Crystal, Symmetry, System, Functional, Remark, Result
Au3Pd5Sn8, Pm, on the lattice of Au3Cu5Sn8, PBEsol, -, density of states within about 0.4 eV of the Fermi level 0.415 states/eV per atom
Ir3WO8, "C2/m, No. 12", -, PBE, -, density of states within about 0.4 eV of the Fermi level 0.416 states/eV per atom
SnZrGe2Se8, Pmm2, at 4 GPa, r2SCAN+rVV10, -, density of states within about 0.4 eV of the Fermi level 0.387 states/eV per atom
Hf2ZrTaO8, Pmm2, -, PBEsol, doubtful, density of states within about 0.4 eV of the Fermi level 0.294 states/eV per atom
Sn4C9Si3, "P3m1, No. 156", -, MS2, -, density of states within about 0.4 eV of the Fermi level 0.164 states/eV per atom
Co10Pt5Ni, Pm, -, r2SCAN+rVV10, -, density of states within about 0.4 eV of the Fermi level 0.695 states/eV per atom; spin polarisation near the Fermi level -60.84 %; largest spin moment on one atom 2.107 μB
Fe8Mo3Ti, "P3m1, No. 156", "ε_[0001] = -0.5%, uniaxial", LDA, -, "density of states within about 0.4 eV of the Fermi level 1.373 states/eV per atom; energy relative to the unstrained cell 0.272 meV/atom; uniaxial stress, positive in tension -1.926 GPa"
Sn4S5SeTe2, Cm, "+4.5% biaxial strain in the (010) plane, other dimensions held", PBEsol, "doubtful: the average over energy may be far from the value at the Fermi level itself, and can even change the other way", density of states within about 0.4 eV of the Fermi level 0.177 states/eV per atom
trititanium pentaoxide, "C2/m, No. 12", under biaxial strain of -1% in the (100) plane, PBEsol, doubtful, density of states within about 0.4 eV of the Fermi level 0.367 states/eV per atom
PdCo3, "Imm2, No. 44", alternating spin-up and spin-down (100) planes, PBEsol, -, density of states within about 0.4 eV of the Fermi level 1.773 states/eV per atom; largest spin moment on one atom 1.850 μB
InAgNi2, "P-6m2, No. 187", -, r2SCAN, -, density of states within about 0.4 eV of the Fermi level 0.686 states/eV per atom
ZrAl4C4, "P-3m1, No. 164", "ε_[1-100] = +2%, uniaxial", r2SCAN, -, "density of states within about 0.4 eV of the Fermi level 0.104 states/eV per atom; energy relative to the unstrained cell 4.531 meV/atom; uniaxial stress, positive in tension 6.235 GPa"